Calculated properties

U$_2$Rb$_2$O$_7$ (P2$_1$/c, no. 14) by r²SCAN -> maximum phonon frequency 875 cm⁻¹, highest LO phonon frequency at Γ 873 cm⁻¹, phonon band center 280 cm⁻¹, Debye characteristic temperature from the first moment of the phonon spectrum 537 K, largest gap in the phonon spectrum 116 cm⁻¹, zero-point vibrational energy (ZPVE) 52.1 meV per atom
Zn$_4$Cu$_2$Sr$_9$O$_{14}$ (C2/m, no. 12), at 600 K by r²SCAN -> percentage ratio of third-order to harmonic forces under classical thermal sampling 28, % of heat-carrying phonon scattering from 4ph processes 12, tunnelling contribution as a percentage of thermal conductivity 31
RbH$_2$PO$_2$ (Pnma, no. 62), p-type transport by HSE06+SOC (remark: The holes are so heavy that they may hop rather than move in bands, which the calculation assumes) -> Seebeck coefficient at 300 K and a carrier concentration of 1e+18 cm⁻³ 776 μV/K, Seebeck coefficient at 300 K and a carrier concentration of 1e+19 cm⁻³ 578 μV/K, Seebeck coefficient at 300 K and a carrier concentration of 1e+20 cm⁻³ 379 μV/K, Seebeck coefficient at 300 K and a carrier concentration of 1e+21 cm⁻³ 178 μV/K
AgAl5Se8 (P-42m) by r2SCAN+rVV10 and r2SCAN -> conduction-band Fröhlich electron–phonon coupling constant 0.528, stabilisation energy of the electron polaron 20 meV, electron polaron effective mass 0.26 m_0, hole–LO-phonon Fröhlich coupling α$_h$ 1.36, binding energy E$_{pol}$ of a hole polaron 50 meV, hole-polaron mass m$_{pol}$ 1.6 m_0
orthorhombic ZnCs₂Cl₄ (Pnma, no. 62) by r2SCAN+rVV10 -> mean vibrational wavenumber of the Cs sublattice 53 cm⁻¹, mean vibrational wavenumber of the Zn sublattice 159 cm⁻¹, mean vibrational wavenumber of the Cl sublattice 144 cm⁻¹
beta-CrAsO$_4$, oxygen 1s core state by HSE -> binding energy relative to the valence band maximum 527.97 eV
OsKF$_6$ (R$\bar{3}$, no. 148) by r2SCAN and HSE06 -> highest polar longitudinal optical phonon frequency 681 cm⁻¹
La4N2Te3 (Pnma) by r2SCAN+rVV10 -> maximum phonon frequency 555 cm⁻¹, phonon band center 173 cm⁻¹, Debye characteristic temperature from the first moment of the phonon spectrum 331 K, largest gap in the phonon spectrum 90 cm⁻¹, zero-point vibrational energy (ZPVE) 32.1 meV per atom, specific heat capacity at constant volume c$_V$ (T = 298 K) 0.214 J/g·K
SrH$_4$P$_2$O$_4$ (C2/c, no. 15) by r2SCAN and r2SCAN+rVV10 -> high-frequency dielectric constant 2.66, ionic dielectric constant ε$_{ion}$ 2.22, index of refraction 1.63, optical anisotropy Δn 0.018, optical reflectivity at photon energies below E$_g$ 0.057, electronic polarisability 11.2 Å³ per formula unit
ZnNiFe4O8 (R3m), at 300 K by r2SCAN+U -> lattice thermal conductivity along the a axis 21 W/(m K), κ$_L$ along b 21 W/(m K), c-axis phonon thermal conductivity k$_{ph}$ 21 W/(m K)
SnNi$_3$ (P6$_3$/mmc, no. 194) by r²SCAN -> ħΩ_p 4.1 eV, r.m.s. band velocity at the Fermi level 0.39 ×10⁶ m/s, electronic density of states N(E$_F$) for both spin directions 0.53 per eV per atom, electron-phonon interaction constant λ$_{el}$-ph 0.16, λ$_{tr}$ 0.17, phonon energy at which the cumulative transport electron-phonon coupling reaches half its total 18 meV
CdAg$_2$SiTe$_4$ (I$\bar{4}$2m, no. 121) by HSE06+SOC -> Seebeck coefficient at zero doping and T = 600 K -486 μV/K, Seebeck coefficient at zero doping and T = 900 K -321 μV/K
ZnCuF$_4$ (C2/c, no. 15) by r²SCAN -> Cu RMS displacement per axis at 0 K 0.045 angstrom, Zn RMS displacement per axis at 0 K 0.044 angstrom, F RMS displacement per axis at 0 K 0.064 angstrom
Ho2Pd2Pb (P4/mbm) by r²SCAN -> SC gap with 4f magnetism ignored 0.024 meV, London magnetic penetration depth with 4f moments neglected 53 nm, superconducting coherence length without 4f magnetic moments 3700 nm, Sommerfeld constant γ including the electron-phonon factor (1 + λ) 7.9 mJ/(K² mol of formula units), electronic density of states N(E$_F$) for both spin directions 0.48 per eV per atom, ħΩ_p 4.4 eV
zinc-blende InSb (F-43m), electrons by HSE06+SOC -> peak thermoelectric power factor per relaxation time at 600 K for a thermopower magnitude of 100 μV/K or more 1.2 ×10¹⁰ W/(m K² s)
Mo$_2$BiAgO$_8$ (I$\bar{4}$, no. 82), CB electrons by r2SCAN+SOC -> Seebeck coefficient at 900 K and a carrier concentration of 1e+18 cm⁻³ -755 μV/K, Seebeck coefficient at 900 K and a carrier concentration of 1e+19 cm⁻³ -556 μV/K, Seebeck coefficient at 900 K and a carrier concentration of 1e+20 cm⁻³ -359 μV/K, Seebeck coefficient at 900 K and a carrier concentration of 1e+21 cm⁻³ -167 μV/K